When molybdenum replacing indium paired with zinc replacing indium in bixbyite In<sub>2</sub>O<sub>3</sub> (Ia-3) (charge +2, on the In site with 6 O at 2.13 to 2.23 Å) is calculated with r2SCAN (remark: such values missed their lab check, which had only other elements), the initial-state In 3d core-level shift ΔE<sub>B</sub> with respect to the perfect crystal for the atom at 2.9 Å from the defect centre is 0.85 eV, the initial-state In 3d core-level shift ΔE<sub>B</sub> with respect to the perfect crystal for the atom at 3.3 Å from the defect centre is 0.80 eV, the initial-state In 3d core-level shift ΔE<sub>B</sub> with respect to the perfect crystal for the atom at 3.8 Å from the defect centre is 0.50 eV, the initial-state In 3d core-level shift ΔE<sub>B</sub> with respect to the perfect crystal for the atom at 4.3 Å from the defect centre is 0.41 eV and the initial-state In 3d core-level shift ΔE<sub>B</sub> with respect to the perfect crystal for the atom at 4.9 Å from the defect centre is 0.83 eV.